Computed values

compound; case; functional; remark; size of its energy difference between the two domains [eV]
substitutional Al on the Hf site with a paired O vacancy at the 180° domain boundary on the (100) plane in polar Pca2₁ HfO2; with the tetragonal pattern reversed and the polar layers in register, charge +1, defect at (0, 0, 0) and (0.25, -0.25, 0.25) of the non-polar parent's cell, 3-fold O site, one defect per 51 Å² of wall; r2SCAN on r2SCAN+rVV10 geometries; "not checked against measurements; the defect changes its form as the wall passes; uncorrected for its images' field, which can attract the wall"; 0.015